DFT results

## wadsleyite (Mg2SiO4) in Imma, +1% uniaxial strain along [001]
GGA-PBEsol results
conduction-band effective mass: 0.39 mₑ

## GeSiO4 in Pmn21, +2.4% biaxial strain in the (001) plane, other dimensions held
GGA-PBEsol results
conduction-band effective mass: 0.32 mₑ